Simulation summary

DD-PBE0 on HSE06 geometries run on alpha-quartz silica in P3_221, rhenium replacing silicon, charge 0, spin 1/2, about C2 symmetry, nucleus: Re with 4 O at 1.86 to 1.89 Å, part of the defect and with the most spin (remark: transition-metal guests' couplings missed their lab check; the orbital term is left out, and may be large) finished: anisotropic ¹⁸⁷Re hyperfine constant b (A∥ = a + 2b) = -231 MHz
PBEsol on HSE06 geometries run on monoclinic InGaZnO4 (IGZO) in P2/m, rhenium replacing gallium, Ga and Zn ordered in rows, charge +1, spin 3/2, about C1 symmetry, nucleus: Re with 5 O at 1.92 to 2.09 Å, part of the defect and with the most spin (remark: transition-metal guests' couplings missed their lab check; the orbital term is left out, and may be large) finished: anisotropic ¹⁸⁷Re hyperfine constant b (A∥ = a + 2b) = -21.7 MHz